clean α-Al₂O₃(0001), surface O atom (bonded to 3 Al, and to Zr of the adsorbate; level with the adsorbate-free surface's top heavy atom; one of 3 alike) beside intact adsorbed Zr(NEtMe)4, 0.73 nm⁻² coverage; HSE06 ΔSCF on r2SCAN+rVV10 geometries (remark: its lab check passed, but had no case like this); core-level O 1s binding energy (from the vacuum level of the adsorbate-free surface, calibrated to one measured line) 535.63 eV; core-level O 1s binding-energy shift (relative to the substrate's own line) 0.40 eV
the aqueous equilibrium [PdCl3(H2O)]⁻ ⇌ [PdCl3(OH)]²⁻ + H⁺; ωB97M-V/SMD//B3LYP-D4 with 12 explicit outer waters plus a DLPNO-CCSD(T) correction found without them (remark: the same calculation in ωB97M-V/SMD missed its lab check; the method's mean absolute error on like measurements is 1.9 log units); pKa at 25 °C 10.2
process e⁻ + SiCl(NH₃) → Si(NH₃)⁻ + Cl (DEA, gas phase, product anion as loosely associated fragments); CCSD(T)//ωB97X-D3(BJ) (remark: not checked against measurements); thermochemical threshold energy at 0 K 3.52 eV
gaseous GaMeEt, name: ethyl(methyl)gallium; ωB97M-V//ωB97X-D3(BJ); root-mean-square radius of the extra electron's orbital in the relaxed anion 2.2 Å
atomic O adsorbed on bare Cu2O(111), coverage 0.81 per nm²; r2SCAN+rVV10 (remark: the gap nearly closes, so it's sensitive to the cell and method; the surface is metastable, as it has a lower form; a bond of the surface opens); nonlocal dispersion term of the adsorption energy -0.01 eV; zero-point energy change on adsorption 0.09 eV; highest harmonic wavenumber of the adsorbate 628 cm-1
free-standing (101) slab of polar orthorhombic (Pca21) HfO₂ with 5 cation layers, c as the polar axis, unpassivated; HSE06 on r2SCAN+rVV10 geometries (remark: this method missed its lab check; it may have no barrier to the lower form; only metastable; the k-mesh can miss a band edge); ionisation energy (from the bulk band edge, polarization's positive face) 6.87 eV; ionisation energy (from the bulk band edge, polarization's negative face) 8.13 eV
regular O atom near the a-Al₂O₃/a-InGaZn₄O₇ interface, 3.0 Å into the amorphous Al2O3 from interface 1, total charge +1, reaction: O-H → H on another O, sought towards the channel's middle; r²SCAN (remark: one path at one site in one model; not checked against measurements); forward barrier 0.32 eV; reverse barrier 1.62 eV; reaction energy (final less initial state) -1.31 eV
amorphous In-Ga oxide (In:Ga = 1:1), In atom (neighbours O at 2.05, 2.14, 2.39 and 2.49 Å; nearest metal Ga at 3.24 Å; 2.65 Å from the defect) with the most spin in its sphere at an O vacancy holding one H (charge 0; as H on metal; the missing O was bonded to 2 In and 1 Ga; nearest metals Ga at 1.8 Å, In at 2.3 Å, In at 2.6 Å, In at 3.7 Å and In at 3.7 Å); r²SCAN (remark: not checked against measurements; a learned potential made the glass; it may ionize in a larger cell; this method's Ga and In couplings were 30 to 70% too small in two measured radicals; the isotropic part lacks core polarization; this form is never the stable one in HSE06); isotropic ¹¹⁵In hyperfine coupling 7311 MHz; principal ¹¹⁵In hyperfine value (smallest in size) 7249 MHz; principal ¹¹⁵In hyperfine value (middle in size) 7251 MHz; principal ¹¹⁵In hyperfine value (largest in size) 7432 MHz
4H-silicon carbide, interstitial Fe, total magnetization (μB): 1 for q = -1, 0 for q = -2; HISS (remark: such values missed their lab check); relaxation energy (charge -1, from the geometry of charge -2) 0.38 eV; Huang Rhys factor (charge -1, from the geometry of charge -2) 5.6; effective phonon energy (charge -1, along the -1/-2 configuration coordinate) 61 meV; relaxation energy (charge -2, from the geometry of charge -1) 0.35 eV; Huang Rhys factor (charge -2, from the geometry of charge -1) 5.2; effective phonon energy (charge -2, along the -1/-2 configuration coordinate) 60 meV
NH3 adsorbed on bare TaC(100), coverage 0.78 per nm², intact; RPBE; shortest bond from adsorbate N to surface Ta 2.40 Å
oxidation of the Si–Si bond in the silicon cluster model SiH₂(OH)-SiH₂OH by HO₂⁻ in aqueous solution, 3 extra explicit H2O, [etchant] = 1 M, multistep oxidation pathway; ωB97M-V/SMD//B3LYP-D4 (remark: this method missed its lab check); Gibbs energy of the reactant complex relative to the separated reactants (25 °C) -15.8 kJ/mol; Gibbs energy of the first transition state relative to the separated reactants (Si-O forms, 25 °C) 6.2 kJ/mol; Gibbs energy of the intermediate relative to the separated reactants (adduct, 25 °C) -10.5 kJ/mol; Gibbs energy of the second transition state relative to the separated reactants (Si-O forms, Si-Si breaks, O-O breaks and H transfer, 25 °C) 16.5 kJ/mol; Gibbs energy of the product complex relative to the separated reactants (25 °C) -591.5 kJ/mol
monoclinic P21/c ZrO₂ with uncompensated V_O on 1.56% of the O sites, in-plane lattice fixed to that of the (001)-oriented polar phase under +2% biaxial strain, own lowest-energy orientation, Zr₃₂O₆₃ supercell; LDA (remark: not checked against measurements); shortest edge of the pseudocubic cell 5.110 Å; middle edge of the pseudocubic cell 5.117 Å; longest edge of the pseudocubic cell 5.317 Å
aqueous cleavage of the Si-O bond of Si(SiH3)3-OH (a cluster model of silicon) by F⁻, 3 additional explicit H₂O, etchant at 1 mol L⁻¹, associative reaction path; B3LYP-D4/C-PCM (remark: this method missed its lab check); Gibbs energy rise at 25 °C (between the two points that set ωB97M-V's barrier) 87.2 kJ/mol
α-cristobalite SiO2(101) with 4.9 single silanols per nm², band of the C-O stretch of CO bonded to Mo (the lower in wavenumber of 2 such; 4 modes per cell) at the reacting site after the step Mo(CO)6 → Mo(CO)5* + CO, 1.6 nm² cell; PBEsol (remark: the product may have lower forms); mean length of the stretching bonds 1.158 Å
clean C54-TiSi₂(001), C atom (in C2H5; bonded to 3 H and C, and to Ti of the surface) of reacted GaEt3 (split into C4H10Ga (on Si and Ti) and C2H5 (on Si and Ti)), 0.64 nm⁻² coverage; RPBE ΔSCF on r2SCAN+rVV10 geometries (remark: not checked against measurements; the thin slab distorts; the surface is metastable, as it has a lower form; other products may be lower); core-level C 1s binding-energy shift (relative to C bonded to 3 H and C in gaseous GaEt3, after adding the adsorbate-free surface's work function) -1.34 eV
aqueous cleavage of the In-O bond of In(OH)2(H2O)-OZn(OH)(H2O)2 (a cluster model of an oxide of In, Ga, Zn or Sn, such as IGZO or ITO) by oxalic acid, 3 additional explicit waters, etchant concentration 1 mol/L, via initial coordination of the entering group to the metal; ωB97M-V/C-PCM//B3LYP-D4 (remark: this method missed its lab check; includes the metal's uptake of water; the metal may hold too few waters; forms with a further bridge, which can be much lower, were left out); Gibbs energy of the reactant complex relative to the separated reactants (25 °C) -66.8 kJ/mol; Gibbs energy of the first transition state relative to the separated reactants (In-O forms, 25 °C) -45.1 kJ/mol; Gibbs energy of the first intermediate relative to the separated reactants (with the bond whole and a new group other than water on the metal, 25 °C) -83.9 kJ/mol; Gibbs energy of the second transition state relative to the separated reactants (In-O forms, 25 °C) -46.8 kJ/mol; Gibbs energy of the second intermediate relative to the separated reactants (with the bond whole and a new group other than water on the metal, 25 °C) -106.4 kJ/mol; Gibbs energy of the third transition state relative to the separated reactants (In-O breaks, 25 °C) -57.6 kJ/mol